Simulation summary

Calculations on CsPaS3 (Pm-3m) (element: Cs) with PBEsol, harmonic yield a PBEsol rms displacement of Cs along one axis at 298 K of 0.137 Å.